Relaxed structures from a DFT study of interstitial O near the interface of Si4O5N2 on Si(001)

They can include metastable forms and reference structures, such as a clean host or a free molecule. Learned potentials proposed many of the starting structures, and made any amorphous part.

A periodic cell (H6N22O54Si154), relaxed in r2SCAN:
236
Lattice="11.5491 0 0 0 11.5491 0 -0.5436 -0.5228 28.8671" pbc="T T T"
O 10.913 7.301 0.146
O 0.395 11.34 0.289
O 3.303 11.314 0.313
Si 10.3 11.41 0.484
Si 2.198 3.549 0.627
Si 9.299 3.841 0.563
O 5.15 6.021 0.578
Si 4.574 7.533 0.638
Si 4.948 11.251 0.606
Si 5.199 3.28 0.805
Si 9.469 7.444 0.99
Si 2.273 7.582 1.002
Si 1.845 11.342 1.109
Si 9.56 1.781 1.801
O 5.556 8.069 1.824
Si 5.469 5.23 2.023
Si 1.792 5.515 2.004
Si 9.55 9.573 1.952
Si 5.484 1.454 2.12
Si 1.836 1.82 2.217
Si 9.373 5.514 2.22
Si 5.536 9.66 2.272
Si 1.817 9.414 2.37
Si 7.581 1.708 3.256
Si 11.352 1.845 3.403
Si 11.402 5.547 3.416
Si 7.385 5.596 3.411
Si 7.614 9.642 3.385
Si 3.646 5.549 3.493
Si 11.336 9.443 3.507
Si 3.695 1.712 3.619
Si 3.689 9.556 3.729
Si 7.493 3.639 4.728
Si 7.493 7.598 4.704
Si 7.579 -0.079 4.818
Si 11.352 7.485 4.806
Si 11.358 11.434 4.782
Si 3.695 3.674 4.906
Si 11.374 3.691 4.85
Si 3.696 7.501 4.866
Si 3.64 11.435 5.046
Si 9.404 7.516 6.136
Si 1.741 3.669 6.229
Si 5.639 3.659 6.211
Si 9.411 3.686 6.159
Si 1.732 7.519 6.182
Si 5.635 7.541 6.185
Si 5.654 11.41 6.226
Si 9.472 11.426 6.198
Si 1.665 11.419 6.252
Si 9.414 5.612 7.542
Si 1.704 9.457 7.536
Si 9.439 9.457 7.52
Si 1.718 1.768 7.609
Si 5.62 1.756 7.595
Si 9.449 1.781 7.572
Si 1.74 5.612 7.574
Si 5.643 5.61 7.554
Si 5.613 9.462 7.561
Si 3.671 1.741 8.921
Si 7.53 1.75 8.949
Si 3.69 5.614 8.917
Si 11.351 5.613 8.928
Si 3.641 9.475 8.879
Si 7.533 9.459 8.929
Si 11.356 9.464 8.912
Si 11.36 1.766 8.96
Si 7.528 5.61 8.953
Si -0.177 -0.175 10.314
Si 3.65 -0.181 10.283
Si 7.521 -0.174 10.319
Si -0.178 3.68 10.303
Si 3.674 3.662 10.269
Si 7.515 3.67 10.292
Si 7.524 7.545 10.309
Si -0.175 7.562 10.284
Si 3.651 7.571 10.264
Si 9.436 3.631 11.631
Si 5.583 3.672 11.643
Si 5.563 7.616 11.636
Si 1.758 -0.182 11.696
Si 5.558 -0.174 11.654
Si 9.453 -0.17 11.684
Si 1.764 3.641 11.653
Si 1.743 7.526 11.675
Si 9.469 7.567 11.652
Si 9.496 5.579 12.892
Si 5.492 5.656 12.905
Si 5.554 1.738 13.018
Si 1.746 5.556 13.004
Si 1.741 1.741 13.083
Si 9.441 1.744 13.062
Si 1.798 9.444 13.078
Si 5.611 9.51 13.096
Si 9.443 9.476 13.07
Si 7.503 5.757 14.047
Si -0.195 5.384 14.33
Si 7.471 1.711 14.376
Si 3.644 5.608 14.408
Si -0.16 9.4 14.393
Si -0.194 1.693 14.464
Si 3.678 1.79 14.457
Si 3.717 9.444 14.509
Si 7.546 9.612 14.502
Si 7.333 3.84 15.287
Si -0.155 7.355 15.539
Si 7.498 7.542 15.582
Si -0.191 -0.262 15.813
Si 3.739 -0.132 15.816
Si -0.235 3.541 15.94
Si 3.608 3.712 15.872
Si 3.737 7.49 15.879
Si 7.617 -0.031 16.041
Si 9.071 3.844 16.748
Si 5.638 4.431 16.815
Si 9.446 7.092 16.766
Si 1.748 0.139 17.022
Si 5.765 6.79 16.959
Si 1.672 7.109 16.964
H 1.751 1.656 17.055
Si 5.589 -0.06 17.305
Si 1.742 3.964 17.407
N 9.224 5.434 17.388
Si 9.664 -0.049 17.466
O 1.763 5.617 17.647
O 8.305 2.75 17.779
O 1.323 8.187 18.142
O 5.368 10.107 18.227
N 5.663 1.341 18.401
O 6.06 3.96 18.366
N 9.716 7.636 18.411
O 10.217 1.118 18.514
O 6.251 6.989 18.518
O 9.438 10.24 18.464
Si 6.908 2.595 18.604
Si 9.619 6.005 18.926
Si 1.829 -0.03 19.359
O 11.036 5.419 19.424
Si 9.353 8.943 19.425
N 3.551 -0.089 19.592
O 3.392 8.688 19.584
Si 4.415 9.952 19.56
Si 4.532 1.337 19.741
Si 1.771 8.47 19.666
Si 1.907 3.062 19.8
N 1.019 1.506 19.896
Si 7.096 7.075 19.902
Si 10.842 1.344 20.014
N 7.769 8.675 20.032
O 7.4 2.319 20.109
N 8.429 5.923 20.123
N 1.174 10.059 20.105
N 3.466 2.565 20.431
O 1.289 7.145 20.551
O 1.362 4.354 20.744
Si 0.418 5.726 20.715
O 7.52 -0.285 20.829
O 10.352 9.055 20.755
O 5.385 9.723 20.834
O 10.571 0.033 20.913
O 10.124 2.526 20.872
H 6.101 6.857 20.952
Si 6.99 9.758 21.087
Si 7.013 1.206 21.243
Si -0.141 10.235 21.195
N 5.325 1.207 21.316
Si 9.011 5.654 21.715
H 2.799 0.639 22.019
Si 3.825 1.683 22.005
N 10.763 5.87 21.989
O 8.624 4.171 22.229
Si 9.24 2.681 22.25
O 7.968 1.679 22.46
O 8.115 6.719 22.547
O 7.304 9.288 22.619
O 0.476 10.406 22.693
Si 7.233 7.825 23.316
O 5.648 7.424 23.36
O 10.178 2.432 23.535
O 3.925 2.08 23.592
H 1.243 4.707 23.733
Si 10.973 6.172 23.683
O 10.821 7.758 24.04
Si 1.002 10.915 24.167
O 2.521 -0.051 24.322
H 7.078 4.39 24.314
N 0.867 5.465 24.287
O 3.231 8.097 24.32
O 9.657 5.554 24.432
O 0.074 0.586 24.667
Si 4.709 7.515 24.675
Si 3.585 1.064 24.866
Si 10.478 1.685 24.934
N 7.841 7.755 24.915
N 7.116 4.959 25.149
N 0.883 9.501 25.118
Si 8.394 6.091 25.3
Si 10.909 8.765 25.318
O 4.919 0.295 25.381
O 4.602 6.029 25.359
O 9.791 9.926 25.406
Si 2.199 8.512 25.525
O 9.199 0.93 25.584
N 5.379 8.621 25.81
Si 1.35 5.557 25.947
O 10.96 2.821 25.964
Si 7.06 8.835 26.027
N 7.27 10.557 26.006
O 3.034 1.968 26.091
Si 5.739 5.148 26.149
O 1.806 7.087 26.194
Si 8.898 11.021 26.223
O 2.48 4.48 26.379
Si 5.925 -0.071 26.624
O 2.961 9.385 26.64
O 10.876 7.922 26.694
N 5.102 3.676 26.775
N 8.873 6.156 26.928
Si 3.406 3.292 26.989
N 0.01 5.268 26.997
Si 4.454 9.106 27.159
O 6.488 1.303 27.277
Si -0.398 3.632 27.341
O 6.296 6.035 27.402
Si 10.461 6.521 27.408
O 7.456 8.384 27.544
O 9.229 11.01 27.816
Si 6.084 2.756 27.908
Si 7.629 6.795 27.933
N 5.094 10.55 27.858
O 0.729 2.829 28.167
O 4.375 7.893 28.209
O 9.908 3.619 28.342
O 7.445 3.441 28.453
H 1.211 7.305 28.515
N 3.194 2.979 28.704

A periodic cell (H12N44O109Si308), relaxed in HSE06:
473
Lattice="11.5491 11.5491 0 -11.5491 11.5491 0 -0.5436 -0.5228 28.8671" pbc="T T T"
O -0.637 7.282 0.169
O -0.634 18.827 0.15
O 3.302 11.316 0.349
O -11.157 11.351 0.33
O 0.391 11.351 0.333
O -8.247 11.318 0.35
Si -1.25 11.414 0.528
Si 10.299 11.416 0.519
Si -2.251 3.831 0.584
O 5.155 6.027 0.616
Si -6.606 11.248 0.637
Si 4.943 11.242 0.638
Si -2.245 15.376 0.573
O 5.154 17.579 0.62
Si 2.196 3.562 0.66
Si -6.973 7.537 0.683
Si 4.575 7.534 0.68
Si 2.2 15.114 0.67
Si -6.366 14.839 0.832
Si 5.186 14.84 0.835
Si -2.078 7.444 1.006
Si 2.275 7.582 1.042
Si -2.072 18.989 0.993
Si 2.276 19.133 1.042
Si 1.845 11.349 1.142
Si -9.705 11.35 1.141
Si -1.983 13.335 1.833
Si 9.564 13.333 1.832
O -5.994 8.073 1.868
O 5.554 8.07 1.864
Si 1.795 5.52 2.041
Si -1.994 9.572 1.978
Si 9.556 9.569 1.968
Si 1.797 17.072 2.046
Si -6.065 13.009 2.14
Si 5.483 13.007 2.139
Si -6.08 16.784 2.055
Si 5.468 16.785 2.059
Si -2.174 5.514 2.236
Si -9.707 13.379 2.242
Si 1.844 13.377 2.246
Si -2.165 17.061 2.225
Si -6.016 9.665 2.306
Si 5.533 9.66 2.306
Si 1.817 9.42 2.398
Si 1.817 20.971 2.398
Si -3.967 13.269 3.271
Si 7.581 13.267 3.271
Si -0.191 1.858 3.423
Si -4.158 5.602 3.431
Si -0.15 5.555 3.436
Si -3.932 9.65 3.402
Si 7.619 9.647 3.397
Si -0.189 13.408 3.425
Si -4.152 17.148 3.422
Si -0.148 17.105 3.437
Si 3.647 5.559 3.52
Si -0.21 9.451 3.53
Si 3.648 17.109 3.524
Si -0.212 21 3.526
Si -7.849 13.273 3.64
Si 3.702 13.271 3.642
Si -7.861 9.567 3.755
Si 3.688 9.564 3.755
Si -4.052 7.608 4.715
Si 7.501 7.605 4.71
Si -4.049 15.196 4.741
Si 7.496 15.195 4.743
Si -0.194 7.493 4.822
Si -0.185 11.447 4.793
Si 11.363 11.447 4.79
Si -3.967 11.483 4.826
Si 7.582 11.48 4.824
Si -0.194 19.043 4.821
Si -0.172 3.702 4.868
Si 3.697 7.511 4.884
Si -7.849 15.233 4.924
Si 3.698 15.233 4.926
Si -0.17 15.252 4.869
Si 3.697 19.062 4.886
Si -7.908 11.45 5.062
Si 3.642 11.448 5.063
Si -2.143 7.53 6.142
Si -2.142 19.078 6.141
Si -2.136 3.699 6.167
Si 1.746 3.683 6.241
Si 1.734 7.531 6.193
Si -5.91 7.555 6.192
Si 5.641 7.553 6.188
Si -5.891 11.427 6.228
Si -2.072 11.444 6.198
Si 5.659 11.424 6.227
Si 9.476 11.443 6.196
Si -5.903 15.222 6.219
Si -2.133 15.249 6.168
Si 1.746 15.232 6.244
Si 5.642 15.221 6.221
Si 1.734 19.081 6.194
Si -9.883 11.435 6.26
Si 1.667 11.435 6.261
Si -2.131 5.627 7.544
Si -2.105 9.477 7.511
Si 1.709 9.473 7.537
Si 9.446 9.477 7.509
Si -2.129 17.177 7.545
Si 1.708 21.023 7.539
Si 1.722 1.782 7.615
Si -5.903 5.626 7.557
Si 1.745 5.627 7.582
Si -5.933 9.482 7.555
Si 5.619 9.479 7.554
Si -5.921 13.319 7.596
Si -2.092 13.344 7.574
Si 1.721 13.33 7.619
Si 5.621 13.317 7.595
Si 9.451 13.343 7.573
Si -5.9 17.175 7.556
Si 1.745 17.177 7.585
Si -4.017 5.63 8.948
Si -0.196 5.633 8.926
Si 3.699 5.634 8.916
Si -7.901 9.497 8.871
Si -4.012 9.488 8.908
Si -0.192 9.486 8.901
Si 3.649 9.495 8.869
Si 7.542 9.486 8.907
Si -7.869 13.306 8.918
Si -4.009 13.315 8.942
Si 3.677 13.304 8.924
Si 7.53 13.314 8.94
Si -4.015 17.179 8.95
Si -0.195 17.182 8.93
Si 3.697 17.183 8.92
Si -0.192 21.036 8.904
Si -0.188 1.784 8.956
Si -0.186 13.332 8.964
Si -0.178 -0.156 10.306
Si -4.031 3.686 10.276
Si -0.175 3.699 10.292
Si -7.891 7.599 10.256
Si -4.021 7.581 10.278
Si -0.175 7.589 10.269
Si 3.66 7.598 10.252
Si 7.534 7.581 10.281
Si -7.889 11.386 10.277
Si -4.021 11.393 10.308
Si -0.176 11.387 10.309
Si 3.657 11.38 10.281
Si 7.52 11.393 10.304
Si -7.863 15.228 10.259
Si -4.023 15.235 10.278
Si -0.174 15.249 10.3
Si 3.682 15.228 10.265
Si -0.175 19.139 10.274
Si -2.113 3.649 11.611
Si 1.771 3.664 11.63
Si -2.089 7.609 11.621
Si 1.746 7.562 11.649
Si -5.968 7.661 11.608
Si 5.583 7.663 11.603
Si -5.976 11.402 11.644
Si 5.569 11.384 11.648
Si -5.949 15.237 11.625
Si -2.109 15.2 11.622
Si 1.77 15.213 11.642
Si 5.595 15.239 11.63
Si -2.085 19.156 11.631
Si -9.787 11.389 11.674
Si -2.097 11.391 11.674
Si 1.761 11.377 11.682
Si 9.446 11.41 11.664
Si 1.746 19.113 11.655
Si -2.066 5.618 12.831
Si 5.542 5.699 12.837
Si -6.023 5.699 12.854
Si -2.053 17.166 12.856
Si -2.106 1.768 13.049
Si 1.756 5.591 12.956
Si 9.427 9.516 13.048
Si -5.985 13.311 13.011
Si -2.111 13.304 13.044
Si 5.575 13.3 12.998
Si 1.757 17.144 12.971
Si 1.747 1.762 13.052
Si -9.748 9.476 13.065
Si -5.918 9.543 13.086
Si -2.105 9.493 13.068
Si 1.798 9.461 13.076
Si 5.612 9.526 13.104
Si 1.745 13.302 13.054
Si -4.034 5.779 14.024
Si -4.031 17.33 14.032
Si -0.214 5.441 14.241
Si 3.698 5.676 14.296
Si -0.198 16.995 14.275
Si 3.685 17.232 14.328
Si -0.183 1.719 14.431
Si -0.16 9.41 14.39
Si -0.193 13.238 14.424
Si -4.07 13.273 14.374
Si 3.688 13.34 14.408
Si 7.482 13.279 14.374
Si -7.877 13.371 14.428
Si -0.177 21.013 14.352
Si -7.816 9.499 14.485
Si 3.71 9.456 14.518
Si -3.993 9.628 14.511
Si 7.548 9.634 14.507
Si -4.212 3.868 15.272
Si -4.227 15.412 15.269
Si -0.13 7.359 15.526
Si -0.176 18.978 15.483
Si -4.018 7.541 15.574
Si 7.516 7.553 15.578
Si 3.607 3.816 15.734
Si 3.649 15.318 15.717
Si -0.266 3.62 15.826
Si -7.776 7.542 15.836
Si -11.738 11.329 15.8
Si -0.195 11.296 15.802
Si 3.729 11.443 15.811
Si -7.82 11.464 15.811
Si -0.282 15.125 15.827
Si 3.734 7.468 15.859
Si -3.934 11.539 16.057
Si 7.613 11.543 16.054
Si -2.485 3.855 16.742
Si -2.494 15.412 16.733
Si -2.07 7.069 16.769
Si -5.93 15.998 16.784
Si 5.632 15.995 16.784
Si -2.082 18.646 16.766
Si -5.762 6.801 16.942
Si 5.775 6.799 16.938
Si 1.688 6.873 16.913
Si 1.675 18.775 16.863
Si -9.809 11.741 17.023
Si 1.736 11.699 17.018
H -9.827 13.242 17.002
H 1.685 13.193 16.964
Si 1.701 4.376 17.052
Si 1.733 15.645 17.064
Si -5.98 11.522 17.312
Si 5.567 11.511 17.313
N -2.265 5.419 17.417
N -2.278 16.986 17.387
O 1.7 17.241 17.412
Si -1.873 11.503 17.478
Si 9.676 11.516 17.469
O -3.263 2.745 17.753
O -3.253 14.31 17.763
O 1.357 19.756 18.125
O 1.39 7.82 18.227
O -6.202 10.13 18.211
O 5.353 10.111 18.203
O -5.51 15.505 18.328
O 6.038 15.493 18.328
N -1.802 7.628 18.404
O -2.084 10.222 18.45
O 9.473 10.229 18.435
N -5.906 12.907 18.423
N 5.635 12.889 18.435
N -1.784 19.179 18.408
O -1.311 1.115 18.534
O 1.981 3.731 18.544
O -5.251 6.979 18.495
O 6.284 6.984 18.493
O -1.304 12.644 18.546
O 2.031 14.979 18.517
Si 6.892 14.139 18.595
Si -4.651 14.153 18.596
Si -1.878 17.55 18.929
Si -1.862 6.007 18.951
Si -2.169 8.93 19.417
Si -9.71 11.536 19.369
Si 1.84 11.474 19.371
O -0.477 16.941 19.449
Si -2.158 20.492 19.411
O -0.431 5.455 19.47
Si 4.428 9.932 19.549
O -8.142 8.696 19.591
O 3.42 8.659 19.566
Si -7.13 9.966 19.559
N 3.557 11.433 19.615
N -7.993 11.474 19.608
Si 1.814 8.358 19.683
Si 1.789 20.011 19.658
Si -7.013 12.893 19.788
Si 4.538 12.853 19.809
N 1.037 1.518 19.944
Si -4.414 7.071 19.884
Si -4.418 18.622 19.875
Si -0.687 1.341 20.034
Si 1.919 3.062 20.024
N -3.755 8.674 20.02
N 7.806 8.669 20.008
N 1.186 9.968 20.049
N 1.034 12.972 20.008
N -3.071 5.933 20.133
N -10.354 10.057 20.101
Si -0.692 12.825 20.059
O -4.145 13.865 20.096
O 7.405 13.856 20.093
Si 1.921 14.514 20.057
N -3.083 17.478 20.115
O 1.318 18.664 20.53
N 3.475 14.029 20.622
N -8.072 14.09 20.569
O 1.356 7.1 20.681
O -1.169 8.994 20.745
O -1.168 20.607 20.742
Si 0.435 5.711 20.822
O -6.14 9.728 20.812
O 5.42 9.703 20.802
O 7.571 11.241 20.816
O -3.997 11.255 20.833
Si 0.436 17.251 20.752
O -1.405 2.516 20.895
H -5.419 6.846 20.926
H 6.132 6.858 20.924
O -0.969 11.492 20.917
O 10.598 11.575 20.924
O -1.401 14.003 20.92
O 1.331 15.847 20.894
O 1.319 4.31 20.97
Si 7.02 9.741 21.067
Si -4.54 9.751 21.078
Si -0.1 10.162 21.18
Si -4.51 12.746 21.233
Si 7.059 12.729 21.227
Si -0.112 21.779 21.198
N -6.188 12.73 21.335
N 5.383 12.691 21.346
Si -2.541 5.653 21.739
Si -2.526 17.206 21.715
N -0.806 5.885 22.037
N -0.782 17.442 22.003
H 2.962 11.989 22.119
H -8.656 12.083 22.081
Si 3.899 13.113 22.099
Si -7.676 13.172 22.069
O -2.914 4.16 22.231
O -2.892 15.712 22.205
Si -2.292 2.676 22.267
Si -2.3 14.217 22.273
O 7.998 13.21 22.447
O -3.578 13.227 22.459
O -3.453 18.242 22.549
O -3.468 6.692 22.565
O -4.248 9.265 22.607
O 7.312 9.261 22.598
O 0.55 10.347 22.666
O -11.046 10.389 22.698
Si -4.336 7.815 23.325
Si 7.224 7.811 23.313
O -5.921 7.43 23.379
O 5.637 7.429 23.371
O -1.379 2.429 23.568
O -7.595 13.592 23.643
O -1.403 13.99 23.587
H 1.257 4.749 23.731
Si -0.599 6.168 23.728
O 3.96 13.569 23.661
H 1.276 16.308 23.714
Si -0.584 17.725 23.699
O -0.76 7.748 24.093
O -0.744 19.306 24.066
Si -10.547 10.898 24.181
Si 1.003 10.877 24.158
N 0.845 5.46 24.317
O 3.23 8.082 24.349
H -4.474 15.926 24.335
N 0.855 17.013 24.302
H -4.473 4.377 24.353
O -8.324 8.084 24.354
O -9.041 11.495 24.367
O 2.498 11.488 24.384
O -1.902 17.102 24.433
O -1.916 5.543 24.457
O 0.031 12.082 24.601
O 0.056 0.559 24.664
Si -6.844 7.51 24.705
Si 4.711 7.507 24.696
N -3.731 7.751 24.927
Si -7.965 12.592 24.914
Si 3.58 12.576 24.932
N -3.723 19.297 24.916
Si -1.072 1.665 24.955
Si -1.068 13.201 24.951
N 0.881 9.478 25.131
N 0.883 21.033 25.135
N -4.439 4.954 25.181
N -4.433 16.499 25.165
Si -3.172 6.094 25.321
Si -3.163 17.639 25.303
Si -0.64 20.302 25.347
O -6.94 6.027 25.389
O 4.615 6.022 25.374
Si -0.641 8.752 25.366
O -6.642 11.812 25.427
O 4.902 11.792 25.438
O -1.764 9.903 25.474
O 9.787 9.905 25.46
Si -9.356 8.492 25.557
Si 2.198 8.492 25.552
O -2.336 12.458 25.628
O 9.203 12.459 25.609
N -6.179 8.618 25.841
N 5.375 8.611 25.837
O -0.576 2.785 25.996
Si 1.342 5.543 25.969
Si -4.499 8.832 26.048
Si 7.056 8.826 26.04
N 7.269 10.548 26.043
N -4.283 10.553 26.045
O -0.526 14.301 25.991
Si 1.343 17.087 25.957
O -8.505 13.509 26.13
O 3.046 13.499 26.146
Si -5.81 5.145 26.181
O 1.809 7.067 26.219
Si -5.805 16.691 26.168
O 1.805 18.612 26.218
Si -2.653 11.009 26.274
Si 8.898 11.01 26.263
O 2.474 4.468 26.392
O 2.473 16.009 26.384
O -0.65 7.909 26.738
O -8.598 9.358 26.677
O 2.958 9.361 26.668
Si -5.631 11.464 26.664
Si 5.921 11.455 26.67
O -0.656 19.447 26.712
N -6.448 15.226 26.802
N 5.099 15.226 26.808
N -2.675 6.168 26.943
N -2.674 17.704 26.927
N 0 5.25 27.013
Si -8.144 14.842 27.015
Si 3.404 14.84 27.02
N -0.001 16.787 26.997
Si -7.102 9.095 27.194
Si 4.451 9.089 27.19
O -5.084 12.845 27.312
O 6.461 12.84 27.313
Si -0.406 3.615 27.362
O -5.246 6.028 27.432
Si -1.087 6.509 27.433
Si -0.398 15.15 27.352
O -5.243 17.573 27.42
Si -1.087 18.048 27.415
O 7.46 8.371 27.55
O -4.099 8.379 27.56
N -6.462 10.537 27.894
N 5.094 10.526 27.898
O -2.332 11.009 27.867
O 9.226 11.015 27.854
Si -5.48 14.3 27.939
Si 6.071 14.297 27.94
Si -3.911 18.337 27.937
Si -3.916 6.798 27.95
O 0.713 2.837 28.215
O 4.373 7.888 28.249
O 0.713 14.39 28.231
O -1.663 3.602 28.342
O -7.172 7.896 28.256
O -1.675 15.125 28.306
O -4.119 3.415 28.498
O -4.126 14.971 28.508
H 1.218 18.839 28.55
H 1.217 7.292 28.551
N -8.364 14.545 28.73
N 3.187 14.549 28.736
